Computed values

| Compound | Symmetry | Case | Theory | Static permittivity entered in the AMSET transport calculation | Effective PO phonon energy ħω_PO [meV] |
|---|---|---|---|---|---|
| BaLaCuTe3 | Pnma, orthorhombic | - | phonons at Γ and the response to a field (r2SCAN) | 14.8 | 17 |
| magnesium thiogallate (MgGa2S4) | R-3m, rhombohedral | temperature: 300, carriers: electrons, doping: 19 | phonons at Γ and the response to a field (r2SCAN+rVV10) | 8.7 | 39 |
| MgCd4Se5 | I-4 | - | phonons at Γ and the response to a field (r2SCAN+rVV10) | 9.0 | 26 |
| CaBeSi2As4 | I-4, tetragonal | - | phonons at Γ and the response to a field (r2SCAN) | 12.9 | 42 |
| ordered ZnTe0.5Se0.5 | R3m, rhombohedral | - | phonons at Γ and the response to a field (r2SCAN) | 10.3 | 27 |
| Ag2CdSnS4 | Pmn21 | - | phonons at Γ and the response to a field (r2SCAN) | 9.5 | 29 |
| Ba3W2O9 | R-3c, rhombohedral | temperature: 900, bands: hse06, carriers: electrons, doping: 19 | phonons at Γ and the response to a field (r2SCAN) | 17.5 | 40 |
| La2GeCl2 | P-3m1, trigonal | - | phonons at Γ and the response to a field (r2SCAN+rVV10) | 24.1 | 25 |
| ZnIn2GeN4 | Pc | temperature: 600, bands: hse06, carriers: holes, doping: 19 | phonons at Γ and the response to a field (r2SCAN) | 11.9 | 73 |
| Ga2GeTe | I-42d, tetragonal | - | phonons at Γ and the response to a field (r2SCAN+rVV10) | 16.1 | 23 |
| LiZn2F5 | C2/c, monoclinic | temperature: 900, bands: hse06, carriers: electrons, doping: 19 | phonons at Γ and the response to a field (r2SCAN) | 8.2 | 53 |
| tin sesquioxide (Sn2O3) | R-3, rhombohedral | temperature: 300, carriers: holes, doping: 19 | phonons at Γ and the response to a field (r2SCAN+rVV10) | 9.2 | 59 |